Calculated properties

Within r2SCAN, F occupying the oxygen site in amorphous 1:4:1 In-Ga-Zn oxide (charge -1, as a fluoride ion, with two electrons trapped near it, with F bonded to Ga at 1.92 Å, Ga at 2.01 Å) (remark: a learned potential made the glass; in a larger cell the conduction band may take its electrons) is found to have a highest harmonic LVM wavenumber of the defect in a rigid host of 432 cm⁻¹ and a q_Bader of that F of -0.81 e.
Within r2SCAN, N occupying the oxygen site in amorphous 3:1:1 In-Ga-Zn oxide (charge -1, as a nitride ion, with N bonded to In at 2.09 Å, In at 2.10 Å, In at 2.12 Å, In at 2.21 Å) (remark: a learned potential made the glass) is found to have a highest harmonic LVM wavenumber of the defect in a rigid host of 672 cm⁻¹ and a q_Bader of that N of -1.53 e.
F at an interstitial site in amorphous Ga-Zn oxide (Ga:Zn = 2:1 at. ratio) (charge -1, as a fluoride ion, with F bonded to Ga at 1.83 Å, Zn at 2.28 Å) was studied in r2SCAN (remark: a learned potential made the glass), where its highest harmonic LVM wavenumber of the defect in a rigid host equals 484 cm⁻¹ and its q_Bader of that F equals -0.78 e.
Within r2SCAN, a water molecule taken up intact or as two OH groups by amorphous InGaZnO₄ formed by cooling at 3 kelvin per picosecond (charge 0, as a whole molecule, with O bonded to Zn at 2.08 Å) (remark: a learned potential made the glass) is found to have a highest harmonic LVM wavenumber of the defect in a rigid host of 3232 cm⁻¹ and a q_Bader of that O of -1.28 e.
amorphous gallium zinc oxide (1:5 Ga:Zn) with one O replaced by F (charge -1, as a fluoride ion, with two electrons trapped near it, with F bonded to Zn at 1.95 Å, Zn at 1.98 Å) was studied in r2SCAN (remark: a learned potential made the glass; the ion has left its site, so it's more like an interstitial near a neutral vacancy), where its highest harmonic LVM wavenumber of the defect in a rigid host equals 433 cm⁻¹ and its q_Bader of that F equals -0.79 e.
Within r2SCAN, Cl on O's site in amorphous In-Zn oxide (In:Zn = 5:1) (charge +1, as a chloride ion, with Cl bonded to In at 2.56 Å, In at 2.59 Å, In at 2.69 Å) (remark: a learned potential made the glass) is found to have a highest harmonic LVM wavenumber of the defect in a rigid host of 256 cm⁻¹ and a q_Bader of that Cl of -0.65 e.
Within r2SCAN, amorphous gallium zinc oxide (5:1 Ga:Zn) with one O replaced by F (charge -1, as a fluoride ion, with two electrons trapped near it, with F bonded to Ga at 1.99 Å, Zn at 2.21 Å) (remark: a learned potential made the glass; the ion has left its site, so it's more like an interstitial near a neutral vacancy) is found to have a highest harmonic LVM wavenumber of the defect in a rigid host of 349 cm⁻¹ and a q_Bader of that F of -0.82 e.
Cl_i defect in amorphous In-Ga-Zn oxide, cation ratio In:Ga:Zn = 2:1:2 (charge -1, as a chloride ion, with Cl bonded to Zn at 2.26 Å, Ga at 2.37 Å) was studied in r2SCAN (remark: a learned potential made the glass), where its highest harmonic LVM wavenumber of the defect in a rigid host equals 286 cm⁻¹ and its q_Bader of that Cl equals -0.64 e.
Cl occupying the oxygen site in amorphous 2:3:1 In-Ga-Zn oxide (charge -1, as a chloride ion, with two electrons trapped near it, with Cl bonded to Ga at 2.32 Å, In at 2.49 Å) was studied in r2SCAN (remark: a learned potential made the glass; in a larger cell the conduction band may take its electrons), where its highest harmonic LVM wavenumber of the defect in a rigid host equals 317 cm⁻¹ and its q_Bader of that Cl equals -0.65 e.
F at an interstitial site in amorphous Ga-Zn oxide (Ga:Zn = 1:2 at. ratio) (charge -1, as a fluoride ion, with F bonded to Ga at 2.01 Å, Ga at 2.11 Å, Zn at 2.28 Å) was studied in r2SCAN (remark: a learned potential made the glass), where its highest harmonic LVM wavenumber of the defect in a rigid host equals 375 cm⁻¹ and its q_Bader of that F equals -0.82 e.
Within r2SCAN, amorphous indium gallium oxide (1:2 In:Ga) with one O replaced by Cl (charge +1, as a chloride ion, with Cl bonded to Ga at 2.31 Å, Ga at 2.43 Å, Ga at 2.53 Å) (remark: a learned potential made the glass) is found to have a highest harmonic LVM wavenumber of the defect in a rigid host of 287 cm⁻¹ and a q_Bader of that Cl of -0.64 e.
Within r2SCAN, N occupying the oxygen site in amorphous 3:2:1 In-Ga-Zn oxide (charge -1, as a nitride ion, with N bonded to Ga at 1.86 Å, Ga at 1.89 Å, In at 2.08 Å) (remark: a learned potential made the glass) is found to have a highest harmonic LVM wavenumber of the defect in a rigid host of 732 cm⁻¹ and a q_Bader of that N of -1.56 e.
amorphous indium gallium oxide (1:5 In:Ga) with one O replaced by F (charge -1, as a fluoride ion, with two electrons trapped near it, with F bonded to Ga at 1.97 Å, Ga at 2.00 Å) was studied in r2SCAN (remark: a learned potential made the glass; the ion has left its site, so it's more like an interstitial near a neutral vacancy), where its highest harmonic LVM wavenumber of the defect in a rigid host equals 435 cm⁻¹ and its q_Bader of that F equals -0.80 e.
Within r2SCAN, F_i defect in amorphous In-Ga-Zn oxide, cation ratio In:Ga:Zn = 2:1:1 (charge -1, as a fluoride ion, with F bonded to Ga at 1.99 Å, In at 2.19 Å) (remark: a learned potential made the glass) is found to have a highest harmonic LVM wavenumber of the defect in a rigid host of 372 cm⁻¹ and a q_Bader of that F of -0.80 e.
Within r2SCAN, F occupying the oxygen site in amorphous 5:1:6 In-Ga-Zn oxide (charge +1, as a fluoride ion, with F bonded to Zn at 2.07 Å, In at 2.15 Å, Zn at 2.17 Å) (remark: a learned potential made the glass) is found to have a highest harmonic LVM wavenumber of the defect in a rigid host of 358 cm⁻¹ and a q_Bader of that F of -0.79 e.
Within r2SCAN, F on O's site in amorphous In2O3 (charge -1, as a fluoride ion, with two electrons trapped near it, with F bonded to In at 2.22 Å, In at 2.35 Å, In at 2.39 Å, In at 2.58 Å) (remark: a learned potential made the glass; the ion has left its site, so it's more like an interstitial near a neutral vacancy; in a larger cell the conduction band may take its electrons) is found to have a highest harmonic LVM wavenumber of the defect in a rigid host of 312 cm⁻¹ and a q_Bader of that F of -0.81 e.
Within r2SCAN, F at an interstitial site in amorphous In-Zn oxide (In:Zn = 1:2 at. ratio) (charge -1, as a fluoride ion, with F bonded to Zn at 2.00 Å, Zn at 2.35 Å, Zn at 2.36 Å) (remark: a learned potential made the glass) is found to have a highest harmonic LVM wavenumber of the defect in a rigid host of 376 cm⁻¹ and a q_Bader of that F of -0.82 e.
Within r2SCAN, a single H2O inserted into amorphous In-Ga-Zn oxide (4:1:1 cation ratio) as an intact molecule or an OH pair (charge 0, as two hydroxyls, with O bonded to In at 2.06 Å, In at 2.18 Å, and O bonded to Zn at 1.98 Å, In at 2.10 Å) (remark: a learned potential made the glass) is found to have a highest harmonic LVM wavenumber of the defect in a rigid host of 2973 cm⁻¹ and an avg. Bader charge per atom of that O of -1.29 e.
amorphous indium zinc oxide (2:1 In:Zn) with one O replaced by N (charge -1, as a nitride ion, with N bonded to In at 2.08 Å, In at 2.12 Å, In at 2.13 Å, In at 2.39 Å) was studied in r2SCAN (remark: a learned potential made the glass), where its highest harmonic LVM wavenumber of the defect in a rigid host equals 674 cm⁻¹ and its q_Bader of that N equals -1.50 e.
Within r2SCAN, N on O's site in amorphous In-Ga oxide (In:Ga = 1:1) (charge -1, as a nitride ion, with N bonded to Ga at 1.84 Å, In at 2.07 Å, In at 2.12 Å) (remark: a learned potential made the glass) is found to have a highest harmonic LVM wavenumber of the defect in a rigid host of 709 cm⁻¹ and a q_Bader of that N of -1.50 e.
Within r2SCAN, Cl occupying the oxygen site in amorphous 1:1:4 In-Ga-Zn oxide (charge -1, as a chloride ion, with two electrons trapped near it, with Cl bonded to Zn at 2.44 Å, In at 2.69 Å, Zn at 2.78 Å) (remark: a learned potential made the glass) is found to have a highest harmonic LVM wavenumber of the defect in a rigid host of 213 cm⁻¹ and a q_Bader of that Cl of -0.68 e.
Within r2SCAN, N occupying the oxygen site in amorphous 1:2:1 In-Ga-Zn oxide (charge -1, as a nitride ion, with N bonded to Ga at 1.89 Å, Ga at 1.94 Å, Ga at 2.10 Å, In at 2.26 Å) (remark: a learned potential made the glass) is found to have a highest harmonic LVM wavenumber of the defect in a rigid host of 655 cm⁻¹ and a q_Bader of that N of -1.58 e.
N occupying the oxygen site in amorphous 10:1:1 In-Ga-Zn oxide (charge -1, as a nitride ion, with N bonded to Zn at 1.93 Å, Ga at 1.98 Å, In at 2.11 Å, In at 2.16 Å) was studied in r2SCAN (remark: a learned potential made the glass), where its highest harmonic LVM wavenumber of the defect in a rigid host equals 682 cm⁻¹ and its q_Bader of that N equals -1.52 e.
Within r2SCAN, amorphous indium gallium oxide (2:1 In:Ga) with one O replaced by F (charge +1, as a fluoride ion, with F bonded to Ga at 2.01 Å, In at 2.15 Å, In at 2.32 Å) (remark: a learned potential made the glass) is found to have a highest harmonic LVM wavenumber of the defect in a rigid host of 423 cm⁻¹ and a q_Bader of that F of -0.79 e.
Within r2SCAN, F at an interstitial site in amorphous In-Ga oxide (In:Ga = 3:1 at. ratio) (charge -1, as a fluoride ion, with F bonded to In at 2.13 Å, In at 2.22 Å, Ga at 2.33 Å) (remark: a learned potential made the glass) is found to have a highest harmonic LVM wavenumber of the defect in a rigid host of 449 cm⁻¹ and a q_Bader of that F of -0.80 e.
amorphous indium zinc oxide (1:3 In:Zn) with one O replaced by F (charge +1, as a fluoride ion, with F bonded to In at 2.16 Å, Zn at 2.17 Å, Zn at 2.20 Å, Zn at 2.24 Å) was studied in r2SCAN (remark: a learned potential made the glass), where its highest harmonic LVM wavenumber of the defect in a rigid host equals 394 cm⁻¹ and its q_Bader of that F equals -0.80 e.
Within r2SCAN, interstitial oxygen in amorphous Ga₂O₃ (charge -2, as an oxide ion, with O bonded to Ga at 1.78 Å, Ga at 1.79 Å) (remark: a learned potential made the glass) is found to have a highest harmonic LVM wavenumber of the defect in a rigid host of 801 cm⁻¹ and a q_Bader of that O of -1.32 e.
F on O's site in amorphous In-Ga-Zn oxide (In:Ga:Zn = 2:1:3) (charge +1, as a fluoride ion, with F bonded to In at 2.08 Å, In at 2.22 Å) was studied in r2SCAN (remark: a learned potential made the glass), where its highest harmonic LVM wavenumber of the defect in a rigid host equals 447 cm⁻¹ and its q_Bader of that F equals -0.79 e.
Within r2SCAN, Cl occupying the oxygen site in amorphous 1:3:6 In-Ga-Zn oxide (charge -1, as a chloride ion, with two electrons trapped near it, with Cl bonded to Zn at 2.44 Å, In at 2.60 Å, Zn at 2.66 Å, Ga at 2.67 Å, Zn at 2.82 Å) (remark: a learned potential made the glass; in a larger cell the conduction band may take its electrons) is found to have a highest harmonic LVM wavenumber of the defect in a rigid host of 249 cm⁻¹ and a q_Bader of that Cl of -0.69 e.